transition-state theory on rev-vdW-DF2//r²SCAN+rVV10 gives the reaction LaCp3 → C15H14La* + H* (by C-H scission, on the surface's metal atoms; LaCp3 = tris(cyclopentadienyl)lanthanum) at a full inhibitor layer of aniline (bound by aniline → C6H6N* + ½ H2; 4.5 per nm²) on clean TiN(100) (supercell area 1.78 nm², p_gas = 10 Pa) (remark: not checked against measurements; other bonds change too; with estimated vibrations) a log10(k_−1/s⁻¹) for the reverse step at 250 °C of 12.9 and a log10 of the fraction of impinging molecules that react at 250 °C of -27.6.

transition-state theory on optB88-vdW//r²SCAN+rVV10 predicts that the reaction NH2* + HexSH → C6H13S* + NH3 (HexSH = hexanethiol) on a-Si3N4 with 4.3 NH2/nm² and 4.3 NH/nm² (supercell area 1.16 nm², p_gas = 10 Pa) (remark: r2SCAN+rVV10 missed its lab check on sticking probabilities; its edge-sharing tetrahedra may be unusually reactive; one patch of a glass that a learned potential made; the slab has a lower form) has a log10(k_−1/s⁻¹) for the reverse step at 250 °C of 0.9.

transition-state theory on rev-vdW-DF2//r²SCAN+rVV10 gives the reaction Ru(acac)3 → Ru(acac)2* + acac* (Ru(acac)3 = tris(acetylacetonato)ruthenium) at a full inhibitor layer of aniline (bound by aniline → C6H6N* + ½ H2; 1.9 per nm²), less one molecule per cell, on bare Ru(0001) (1.57 nm² cell, gas at 10 Pa) (remark: not checked against measurements; its electronic state is in doubt; with estimated vibrations) a log10(k_−1/s⁻¹) for the reverse step at 250 °C of 9.0.

transition-state theory on rev-vdW-DF2//r²SCAN+rVV10 predicts that the reaction MoCl5 → MoCl4* + Cl* at a full inhibitor layer of acetic acid (bound by AcOH + OH* → C2H3O2* + H2O; 4.1 per nm²) on a-MoO3 surface (4.1 OH nm⁻²) representing the native oxide of molybdenum (supercell area 1.46 nm², p_gas = 10 Pa) (remark: not checked against measurements; a product has no bond to the surface, and might desorb; a structure isn't fully relaxed; from a constrained structure, not a true saddle; may be too low, as electrons probably enter the slab's coarsely sampled conduction band; one patch of a glass that a learned potential made; the reference layer relaxed to a lower form; the top may be a constrained point on the way into the layer; with estimated vibrations) has a log10(k_−1/s⁻¹) for the reverse step at 400 °C of 6.3.

transition-state theory on r²SCAN+rVV10 predicts that the reaction MoO2Br* + H2 → MoHO2* + HBr on hydroxylated m-ZrO2(-111) with 4.5 nm⁻² bridging OH, after O-H* + MoO2Br2 → O-MoO2Br* + HBr (supercell area 1.33 nm², p_gas = 10 Pa) (remark: not checked against measurements; the reference surface relaxed to a lower form) has a log10(k_−1/s⁻¹) for the reverse step at 250 °C of 12.0, an Arrhenius-form activation energy for release of the gaseous product from the surface at 250 °C of 0.25 eV, a base-10 logarithm of the Arrhenius A factor for release of the gaseous product from the surface, in s⁻¹, at 250 °C of 15.4, a base-10 logarithm of the product desorption rate constant in s⁻¹ at 250 °C of 13.0 and a log10 of the fraction of impinging molecules that react at 250 °C of -17.2.

transition-state theory on optB88-vdW//r²SCAN+rVV10 predicts that the reaction [C6H5O3P]H* + MoCl5 → [C6H5O3P]MoCl4* + HCl at a full inhibitor layer of phenylphosphonic acid (bound by PhPO3H2 → PC6H6O3* + ½ H2; 2.0 per nm²) on W(110) (clean surface) (supercell area 1.48 nm², p_gas = 10 Pa) (remark: not checked against measurements; with estimated vibrations) has a log10(k_−1/s⁻¹) for the reverse step at 400 °C of 11.8 and a log10 of the fraction of impinging molecules that react at 400 °C of 0.0.

transition-state theory on HSE06-D3(BJ)//r²SCAN+rVV10 predicts that the reaction Ru(C5H5)* + H2 → RuH(C5H5)* + H* (with that H on an atom that held the fragment) on amorphous Ta2O5 with 4.7 OH per nm², carrying the product of O-H* + RuCp2 → O-Ru(C5H5)* + CpH (1.27 nm² cell, gas at 10 Pa) (remark: not checked against measurements; one patch of a glass that a learned potential made; the slab has a lower form) has a log10(k_−1/s⁻¹) for the reverse step at 250 °C of 6.2.

transition-state theory on optB88-vdW//r²SCAN+rVV10 gives the reaction Ru(EtCp)2 → C14H17Ru* + H* (by C-H scission; Ru(EtCp)2 = bis(ethylcyclopentadienyl)ruthenium) at a full inhibitor layer of (dimethylamino)trimethylsilane (bound by SiMe3(NMe2) → SiC5H14N* + ½ H2; 2.0 per nm²) on bare Cu(100) (1.01 nm² cell, gas at 10 Pa) (remark: not checked against measurements; with estimated vibrations) a log10(k_−1/s⁻¹) for the reverse step at 250 °C of 8.7 and a log10 of the fraction of impinging molecules that react at 250 °C of -15.9.

transition-state theory on optB88-vdW//r²SCAN+rVV10 predicts that the reaction MoO2Cl2 → MoOCl2* + O* at a full inhibitor layer of (dimethylamino)dimethyl(octyl)silane (bound by SiMe2(nOct)(NMe2) → SiC12H28N* + ½ H2; 2.6 per nm²) on bare Mo(110) (1.54 nm² cell, gas at 10 Pa) (remark: not checked against measurements; from a constrained structure, not a true saddle; other bonds change too; the top may be a constrained point on the way into the layer; with estimated vibrations) has a log10(k_−1/s⁻¹) for the reverse step at 400 °C of -8.0.

transition-state theory on r²SCAN+rVV10 predicts that the reaction [C6H6N]* + MoO2Cl2 → Cl* + [C6H6N]MoO2Cl at a full inhibitor layer of aniline (bound by aniline + OH* → C6H6N* + H2O; 3.3 per nm²) on hydroxylated h-La2O3(0001) with 10.0 OH nm⁻² (supercell area 1.20 nm², p_gas = 10 Pa) (remark: not checked against measurements; from a constrained structure, not a true saddle; other bonds change too; the constraint may raise the top; the slab has a lower form; the surface has many forms, and lower ones may exist; with estimated vibrations) has a log10(k_−1/s⁻¹) for the reverse step at 400 °C of 3.3.

transition-state theory on rev-vdW-DF2//r²SCAN+rVV10 predicts that the reaction Mo(CO)3(cht·H)* + H2 → MoH(CO)3* + cht·H2 on amorphous WO3 with 4.1 OH per nm² (a model of tungsten's native oxide), carrying the product of O-H* + Mo(cht)(CO)3 → O-Mo(CO)3(cht·H)* (supercell area 1.46 nm², p_gas = 10 Pa) (remark: not checked against measurements; a higher saddle may lie on the way; one patch of a glass that a learned potential made; other bonds change too; the precursor's own reaction is doubtful) has a log10(k_−1/s⁻¹) for the reverse step at 250 °C of 1.1.

transition-state theory on r²SCAN+rVV10 gives the reaction Si-H* + MoOCl4 → Si-MoOCl3* + HCl on (110)-oriented silicon terminated with one hydrogen per topmost surface atom (supercell area 1.25 nm², p_gas = 10 Pa) (remark: this method missed its lab check on sticking probabilities; a lower path may exist; a spin crossing wasn't calculated; its electronic state is in doubt) a log10(k_−1/s⁻¹) for the reverse step at 250 °C of 11.1 and a log10 of the fraction of impinging molecules that react at 250 °C of -9.6.

transition-state theory on optB88-vdW//r²SCAN+rVV10 predicts that the reaction RuCp2 → C10H9Ru* + H* (by C-H scission; RuCp2 = bis(cyclopentadienyl)ruthenium) on Ir(111) (clean surface) (supercell area 1.02 nm², p_gas = 10 Pa) (remark: r2SCAN+rVV10 missed its lab check on sticking probabilities; a higher saddle may lie on the way) has a log10(k_−1/s⁻¹) for the reverse step at 250 °C of 1.0 and a log10 of the fraction of impinging molecules that react at 250 °C of 0.0.

transition-state theory on optB88-vdW//r²SCAN+rVV10 gives the reaction HfCpCl3 → C5H4Cl3Hf* + H* (by C-H scission, on the surface's metal atoms; HfCpCl3 = trichloro(cyclopentadienyl)hafnium) on bare cubic TaN(100), distorted (supercell area 1.54 nm², p_gas = 10 Pa) (remark: r2SCAN+rVV10 missed its lab check on sticking probabilities; a structure isn't fully relaxed; its electronic state is in doubt; the ideal slab's distortion is peculiar to this cell; with estimated vibrations) a log10(k_−1/s⁻¹) for the reverse step at 250 °C of -2.1 and a log10 of the fraction of impinging molecules that react at 250 °C of 0.0.

transition-state theory on optB88-vdW//r²SCAN+rVV10 gives the reaction MoCl5 → MoCl4* + Cl* at a full inhibitor layer of butanethiol (bound by BuSH + OH* → C4H9S* + H2O; 5.7 per nm²) on wurtzite-type CoO(0001) surface with a bridging OH coverage of 5.7 nm⁻² (model of the native oxide of Co) (supercell area 1.40 nm², p_gas = 10 Pa) (remark: not checked against measurements; a higher saddle may lie on the way; a surface atom is drawn up, over an unknown barrier; from a constrained structure, not a true saddle; its electronic state is in doubt; other bonds change too; the inhibitors move aside, over an unknown barrier; the top is only an upper limit; the top may be a constrained point on the way into the layer; this method nearly closes the oxide's gap; with estimated vibrations) a log10(k_−1/s⁻¹) for the reverse step at 400 °C of -2.2.

transition-state theory on rev-vdW-DF2//r²SCAN+rVV10 gives the reaction SiMe3(NMe2) → SiMe3* + NMe2* (SiMe3(NMe2) = (dimethylamino)trimethylsilane) on hydroxylated wurtzite ZnO(0001), with 5.6 bridging OH per nm² (1.08 nm² cell, gas at 10 Pa) (remark: this method missed its lab check on sticking probabilities; a lower path may exist; an unconfirmed saddle; other bonds change too; the polar slab has an unscreened field; the saddle may be that of another motion; with estimated vibrations) a log10(k_−1/s⁻¹) for the reverse step at 250 °C of -2.4.

transition-state theory on rev-vdW-DF2//r²SCAN+rVV10 gives the reaction C4H7O* → C3H7* + CO* at a full inhibitor layer of butanal (bound by butanal → C4H7O* + ½ H2; 6.1 per nm²) on Co(0001) (clean surface) (1.47 nm² of surface per supercell) (remark: r2SCAN+rVV10 missed its lab check on layers' densities and losses; the products may lie far above their lowest places; with estimated vibrations) a log10(k_−1/s⁻¹) for the reverse step at 250 °C of 5.7.

transition-state theory on ωB97M-V//r²SCAN+rVV10 predicts that the reaction [C9H17N2]* + Ru(tmm)(CO)3 → [C9H17N2]Ru(tmm)(CO)2* + CO (Ru(tmm)(CO)3 = tricarbonyl(trimethylenemethane)ruthenium) at a full inhibitor layer of 1,3-diisopropylimidazol-2-ylidene (bound by IiPr + H* → C9H17N2*; 0.7 per nm²) on methylated amorphous SiO2 (a model of SiOCH), with 2.8 Si-CH3 and 1.4 OH per nm² (1.45 nm² cell, gas at 10 Pa) (remark: not checked against measurements; a higher saddle may lie on the way; a product has no bond to the surface, and might desorb; an upper limit; from a constrained structure, not a true saddle; one patch of a glass that a learned potential made; the slab may have a lower form; with estimated vibrations) has a log10(k_−1/s⁻¹) for the reverse step at 250 °C of 5.2.

transition-state theory on rev-vdW-DF2//r²SCAN+rVV10 gives the reaction [C4H9S]* + HfCp(OMe)3 → OMe* + [C4H9S]Hf(C5H5)(OMe)2 (HfCp(OMe)3 = (cyclopentadienyl)trimethoxohafnium) at a full inhibitor layer of butanethiol (bound by BuSH + OH* → C4H9S* + H2O; 3.3 per nm²) on amorphous HfO2 with 6.7 OH/nm² (supercell area 1.19 nm², p_gas = 10 Pa) (remark: not checked against measurements; from a constrained structure, not a true saddle; in the adsorbed product the ligand only bridges to the surface; one patch of a glass that a learned potential made; with estimated vibrations) a log10(k_−1/s⁻¹) for the reverse step at 250 °C of 12.0.